Calculated properties

an adlayer of CH3 on Si-terminated Mo5Si3(110), 1.01 nm² cell by RPBE//rev-vdW-DF2 (remark: not checked against measurements; a forced packing, past saturation) => mean adsorption energy (per adsorbate, negative for favorable adsorption) at a surface density of 11.9 nm⁻² -0.91 eV
adsorbed layer of NO on Si-terminated CoSi2(111), 1.12 nm² cell by optB88-vdW//rev-vdW-DF2 (remark: not checked against measurements; at best metastable in rev-vdW-DF2; a forced packing, past saturation) => mean adsorption energy (per adsorbate, negative for favorable adsorption) at a surface density of 12.6 nm⁻² -1.19 eV
adsorbed layer of CH3 on Al-terminated RuAl(100), 1.07 nm² cell by r2SCAN+rVV10//rev-vdW-DF2 (remark: not checked against measurements; at best metastable in rev-vdW-DF2; a forced packing, past saturation) => mean adsorption energy (per adsorbate, negative for favorable adsorption) at a surface density of 13.0 nm⁻² -0.93 eV
an adlayer of cod on Rh(211), 1.78 nm² cell, cod: 1,5-cyclooctadiene by RPBE//rev-vdW-DF2 (remark: not checked against measurements) => mean adsorption energy (per adsorbate, negative for favorable adsorption) at a surface density of 0.6 nm⁻² -0.94 eV, mean adsorption energy (per adsorbate, negative for favorable adsorption) at a surface density of 1.1 nm⁻² -0.87 eV, mean adsorption energy (per adsorbate, negative for favorable adsorption) at a surface density of 1.7 nm⁻² -0.53 eV, mean adsorption energy (per adsorbate, negative for favorable adsorption) at a surface density of 2.2 nm⁻² -0.28 eV, mean adsorption energy (per adsorbate, negative for favorable adsorption) at a surface density of 2.8 nm⁻² -0.12 eV
CO(ads) on δ-Ni2Si(100), Ni termination, axes chosen so that b < a < c, 1.05 nm² cell by optB88-vdW//rev-vdW-DF2 (remark: not checked against measurements; the surface itself rearranges; a forced packing, past saturation) => mean adsorption energy (per adsorbate, negative for favorable adsorption) at a surface density of 13.4 nm⁻² -0.83 eV, mean adsorption energy (per adsorbate, negative for favorable adsorption) at a surface density of 14.3 nm⁻² -0.74 eV
adsorbed layer of PF3 on Si-terminated NiSi2(111), 1.15 nm² cell by r2SCAN+rVV10//rev-vdW-DF2 (remark: not checked against measurements; at best metastable in rev-vdW-DF2) => mean adsorption energy (per adsorbate, negative for favorable adsorption) at a surface density of 0.9 nm⁻² -0.24 eV
(110) facet of CsCl-type RuSi, Ru/Si-terminated, with adsorbed C6H6, 1.7 nm² cell by rev-vdW-DF2 (remark: not checked against measurements) => mean adsorption energy (per adsorbate, negative for favorable adsorption) at a surface density of 0.6 nm⁻² -0.74 eV, mean adsorption energy (per adsorbate, negative for favorable adsorption) at a surface density of 1.2 nm⁻² -0.66 eV
AlCl on Ru(0001), 1.02 nm² cell by r2SCAN+rVV10//rev-vdW-DF2 (remark: not checked against measurements; at best metastable in rev-vdW-DF2; a forced packing, past saturation) => mean adsorption energy (per adsorbate, negative for favorable adsorption) at a surface density of 13.8 nm⁻² -2.62 eV
layer of CH3 adsorbed on the molybdenum/silicon-terminated (110) face of tetragonal-phase MoSi2, 1.25 nm² cell by r2SCAN+rVV10//rev-vdW-DF2 (remark: not checked against measurements; the surface itself rearranges; a forced packing, past saturation) => mean adsorption energy (per adsorbate, negative for favorable adsorption) at a surface density of 11.2 nm⁻² -1.42 eV, mean adsorption energy (per adsorbate, negative for favorable adsorption) at a surface density of 12.0 nm⁻² -1.22 eV
NO on Cu(111), 0.9 nm² cell by r2SCAN+rVV10//rev-vdW-DF2 (remark: lies above a mixture of thinner and denser layers in rev-vdW-DF2) => mean adsorption energy (per adsorbate, negative for favorable adsorption) at a surface density of 15.5 nm⁻² -1.02 eV
an adlayer of C6H6 on Si-terminated C54-TiSi2(111), 1.82 nm² cell by optB88-vdW//rev-vdW-DF2 (remark: not checked against measurements; at best metastable in rev-vdW-DF2; a forced packing, past saturation; lies above a mixture of thinner and denser layers in rev-vdW-DF2) => mean adsorption energy (per adsorbate, negative for favorable adsorption) at a surface density of 3.9 nm⁻² 0.77 eV
PF3 adlayer on the Al/Rh-terminated RhAl(110) surface, 1.01 nm² cell by r2SCAN+rVV10//rev-vdW-DF2 (remark: not checked against measurements) => mean adsorption energy (per adsorbate, negative for favorable adsorption) at a surface density of 1.0 nm⁻² -2.14 eV, mean adsorption energy (per adsorbate, negative for favorable adsorption) at a surface density of 2.0 nm⁻² -2.14 eV, mean adsorption energy (per adsorbate, negative for favorable adsorption) at a surface density of 3.0 nm⁻² -2.17 eV, mean adsorption energy (per adsorbate, negative for favorable adsorption) at a surface density of 4.0 nm⁻² -2.18 eV, mean adsorption energy (per adsorbate, negative for favorable adsorption) at a surface density of 4.9 nm⁻² -1.96 eV, mean adsorption energy (per adsorbate, negative for favorable adsorption) at a surface density of 5.9 nm⁻² -1.68 eV
ethylbenzene/Mo(110) adlayer system, 1.12 nm² cell, PhEt: ethylbenzene by rev-vdW-DF2 (remark: not checked against measurements) => mean adsorption energy (per adsorbate, negative for favorable adsorption) at a surface density of 0.9 nm⁻² -2.65 eV, mean adsorption energy (per adsorbate, negative for favorable adsorption) at a surface density of 1.8 nm⁻² -2.56 eV, mean adsorption energy (per adsorbate, negative for favorable adsorption) at a surface density of 2.7 nm⁻² -2.09 eV
NH3 adlayer on the Al/Co-terminated CoAl(110) surface, 0.91 nm² cell by r2SCAN+rVV10//rev-vdW-DF2 (remark: not checked against measurements; the slab's lower magnetic state isn't used) => mean adsorption energy (per adsorbate, negative for favorable adsorption) at a surface density of 1.1 nm⁻² -1.12 eV, mean adsorption energy (per adsorbate, negative for favorable adsorption) at a surface density of 2.2 nm⁻² -1.05 eV, mean adsorption energy (per adsorbate, negative for favorable adsorption) at a surface density of 3.3 nm⁻² -0.92 eV, mean adsorption energy (per adsorbate, negative for favorable adsorption) at a surface density of 4.4 nm⁻² -0.85 eV, mean adsorption energy (per adsorbate, negative for favorable adsorption) at a surface density of 5.5 nm⁻² -0.75 eV, mean adsorption energy (per adsorbate, negative for favorable adsorption) at a surface density of 6.6 nm⁻² -0.65 eV
CH3 adlayer on the Al/Sc-terminated Al3Sc(111) surface, 1.16 nm² cell by r2SCAN+rVV10//rev-vdW-DF2 (remark: not checked against measurements) => mean adsorption energy (per adsorbate, negative for favorable adsorption) at a surface density of 0.9 nm⁻² -2.06 eV, mean adsorption energy (per adsorbate, negative for favorable adsorption) at a surface density of 3.4 nm⁻² -2.08 eV, mean adsorption energy (per adsorbate, negative for favorable adsorption) at a surface density of 5.2 nm⁻² -2.00 eV, mean adsorption energy (per adsorbate, negative for favorable adsorption) at a surface density of 6.9 nm⁻² -1.96 eV, mean adsorption energy (per adsorbate, negative for favorable adsorption) at a surface density of 8.6 nm⁻² -1.85 eV, mean adsorption energy (per adsorbate, negative for favorable adsorption) at a surface density of 10.3 nm⁻² -1.79 eV
CO adlayer on the Ni/Si-terminated NiSi(010) surface (b < a < c), 1.16 nm² cell by optB88-vdW//rev-vdW-DF2 (remark: not checked against measurements) => mean adsorption energy (per adsorbate, negative for favorable adsorption) at a surface density of 0.9 nm⁻² -1.20 eV, mean adsorption energy (per adsorbate, negative for favorable adsorption) at a surface density of 3.5 nm⁻² -1.21 eV, mean adsorption energy (per adsorbate, negative for favorable adsorption) at a surface density of 5.2 nm⁻² -1.17 eV, mean adsorption energy (per adsorbate, negative for favorable adsorption) at a surface density of 6.9 nm⁻² -1.16 eV, mean adsorption energy (per adsorbate, negative for favorable adsorption) at a surface density of 8.7 nm⁻² -1.15 eV, mean adsorption energy (per adsorbate, negative for favorable adsorption) at a surface density of 10.4 nm⁻² -1.03 eV
adsorbed layer of N(CH3)3 on Al-terminated Al3Ti(110), 1.4 nm² cell by optB88-vdW//rev-vdW-DF2 (remark: not checked against measurements; at best metastable in rev-vdW-DF2) => mean adsorption energy (per adsorbate, negative for favorable adsorption) at a surface density of 2.9 nm⁻² -0.86 eV
CO on W(110), 1.14 nm² cell by RPBE//rev-vdW-DF2 => mean adsorption energy (per adsorbate, negative for favorable adsorption) at a surface density of 14.1 nm⁻² -1.16 eV
NO adsorbate layer on the Si termination of ZrSi2(021) (axis convention c < a < b), 0.92 nm² cell by RPBE//rev-vdW-DF2 (remark: not checked against measurements; the surface itself rearranges; at best metastable in rev-vdW-DF2; lies above a mixture of thinner and denser layers in rev-vdW-DF2) => mean adsorption energy (per adsorbate, negative for favorable adsorption) at a surface density of 4.4 nm⁻² -1.63 eV, mean adsorption energy (per adsorbate, negative for favorable adsorption) at a surface density of 6.6 nm⁻² -1.51 eV
adlayer of tmeda on Co(0001), 0.85 nm² cell, tmeda: tetramethylethylenediamine by RPBE//rev-vdW-DF2 (remark: not checked against measurements) => mean adsorption energy (per adsorbate, negative for favorable adsorption) at a surface density of 1.2 nm⁻² 0.56 eV, mean adsorption energy (per adsorbate, negative for favorable adsorption) at a surface density of 2.4 nm⁻² 0.58 eV
CH2CHCHCH2 on Ir(111), 1.03 nm² cell by rev-vdW-DF2 (remark: a forced packing, past saturation) => mean adsorption energy (per adsorbate, negative for favorable adsorption) at a surface density of 4.8 nm⁻² -0.76 eV
an adlayer of CO on Si-terminated tetragonal WSi2(112), 1.24 nm² cell by r2SCAN+rVV10//rev-vdW-DF2 (remark: not checked against measurements; at best metastable in rev-vdW-DF2; a forced packing, past saturation) => mean adsorption energy (per adsorbate, negative for favorable adsorption) at a surface density of 12.9 nm⁻² -0.38 eV
NO(ads) layer on TaN(10-11) (ε phase, N-term.), 1.12 nm² cell by rev-vdW-DF2 (remark: not checked against measurements) => mean adsorption energy (per adsorbate, negative for favorable adsorption) at a surface density of 0.9 nm⁻² -4.41 eV, mean adsorption energy (per adsorbate, negative for favorable adsorption) at a surface density of 1.8 nm⁻² -4.42 eV, mean adsorption energy (per adsorbate, negative for favorable adsorption) at a surface density of 2.7 nm⁻² -4.32 eV, mean adsorption energy (per adsorbate, negative for favorable adsorption) at a surface density of 3.6 nm⁻² -4.20 eV, mean adsorption energy (per adsorbate, negative for favorable adsorption) at a surface density of 4.5 nm⁻² -3.75 eV
adsorbed layer of AlCl on Al-terminated Al3Ta(110), 1.4 nm² cell by optB88-vdW//rev-vdW-DF2 (remark: not checked against measurements; lies above a mixture of thinner and denser layers in rev-vdW-DF2) => mean adsorption energy (per adsorbate, negative for favorable adsorption) at a surface density of 2.9 nm⁻² -1.76 eV
adsorbed layer of CH3 on Si-terminated NbSi2(10-12), 1.53 nm² cell by optB88-vdW//rev-vdW-DF2 (remark: not checked against measurements; the surface itself rearranges; at best metastable in rev-vdW-DF2; may be far too high, as forms that rebuild the surface were set aside) => mean adsorption energy (per adsorbate, negative for favorable adsorption) at a surface density of 11.1 nm⁻² -1.79 eV, mean adsorption energy (per adsorbate, negative for favorable adsorption) at a surface density of 11.7 nm⁻² -1.66 eV
an adlayer of PF3 on Si-terminated Mo3Si(110), 1.35 nm² cell by rev-vdW-DF2 (remark: not checked against measurements) => mean adsorption energy (per adsorbate, negative for favorable adsorption) at a surface density of 0.7 nm⁻² -1.44 eV, mean adsorption energy (per adsorbate, negative for favorable adsorption) at a surface density of 1.5 nm⁻² -1.44 eV, mean adsorption energy (per adsorbate, negative for favorable adsorption) at a surface density of 2.2 nm⁻² -1.43 eV, mean adsorption energy (per adsorbate, negative for favorable adsorption) at a surface density of 3.0 nm⁻² -1.40 eV, mean adsorption energy (per adsorbate, negative for favorable adsorption) at a surface density of 3.7 nm⁻² -1.34 eV, mean adsorption energy (per adsorbate, negative for favorable adsorption) at a surface density of 4.4 nm⁻² -1.29 eV
NO-covered Sc/Si-terminated ScSi(010) (c < a < b setting), 1.16 nm² cell by optB88-vdW//rev-vdW-DF2 (remark: not checked against measurements; the surface itself rearranges; at best metastable in rev-vdW-DF2; the program warned about an electronic state; may be far too high, as forms that rebuild the surface were set aside) => mean adsorption energy (per adsorbate, negative for favorable adsorption) at a surface density of 8.6 nm⁻² -3.47 eV
NO on Pt(111), 1.29 nm² cell by rev-vdW-DF2 (remark: a forced packing, past saturation) => mean adsorption energy (per adsorbate, negative for favorable adsorption) at a surface density of 13.2 nm⁻² -1.27 eV, mean adsorption energy (per adsorbate, negative for favorable adsorption) at a surface density of 14.8 nm⁻² -1.01 eV
CH3 adlayer on the Al-terminated γ-TiAl(110) surface, 1.37 nm² cell by RPBE//rev-vdW-DF2 (remark: not checked against measurements; the surface itself rearranges) => mean adsorption energy (per adsorbate, negative for favorable adsorption) at a surface density of 2.9 nm⁻² -1.49 eV, mean adsorption energy (per adsorbate, negative for favorable adsorption) at a surface density of 5.8 nm⁻² -1.55 eV, mean adsorption energy (per adsorbate, negative for favorable adsorption) at a surface density of 7.3 nm⁻² -1.48 eV, mean adsorption energy (per adsorbate, negative for favorable adsorption) at a surface density of 10.2 nm⁻² -1.33 eV
NO(ads) layer on TiSi(210) (Si-term., b < c < a), 0.97 nm² cell by optB88-vdW//rev-vdW-DF2 (remark: not checked against measurements; the surface itself rearranges; at best metastable in rev-vdW-DF2) => mean adsorption energy (per adsorbate, negative for favorable adsorption) at a surface density of 12.3 nm⁻² -2.21 eV
NO adlayer on the Al/Ni-terminated NiAl(110) surface, 0.94 nm² cell by rev-vdW-DF2 (remark: not checked against measurements) => mean adsorption energy (per adsorbate, negative for favorable adsorption) at a surface density of 1.1 nm⁻² -2.03 eV, mean adsorption energy (per adsorbate, negative for favorable adsorption) at a surface density of 2.1 nm⁻² -1.94 eV, mean adsorption energy (per adsorbate, negative for favorable adsorption) at a surface density of 4.3 nm⁻² -1.82 eV, mean adsorption energy (per adsorbate, negative for favorable adsorption) at a surface density of 5.3 nm⁻² -1.75 eV, mean adsorption energy (per adsorbate, negative for favorable adsorption) at a surface density of 13.8 nm⁻² -1.45 eV, mean adsorption energy (per adsorbate, negative for favorable adsorption) at a surface density of 14.9 nm⁻² -1.36 eV
adsorbed layer of C2H4 on Si-terminated MnP-type RhSi(011), indexed with b < a < c, 1.58 nm² cell by r2SCAN+rVV10//rev-vdW-DF2 (remark: not checked against measurements; the surface itself rearranges; at best metastable in rev-vdW-DF2; a forced packing, past saturation) => mean adsorption energy (per adsorbate, negative for favorable adsorption) at a surface density of 6.9 nm⁻² -0.39 eV